r2SCAN meta-GGA gives LaNiPdAs$_2$ (P4/nmm) a free-carrier plasma energy without interband screening of 3.68 eV, a smallest principal Drude plasma energy ħω_p of 2.87 eV, a lowest plasmon energy of 15.57 eV, an opaque-surface solar absorptance α$_{sol}$ of 47 %, a luminous transmittance T$_{lum}$ for a 10 nm thin film of 33 % and an energy width ΔE of the hyperbolic window of 0.00 eV.